MoBr2Cl (space group Pmmn) by r²SCAN+rVV10 -> theoretical min. direct gap 1.95 eV
K2Pd3O4 (space group Fddd) by r²SCAN+rVV10 -> theoretical band gap Eg 1.23 eV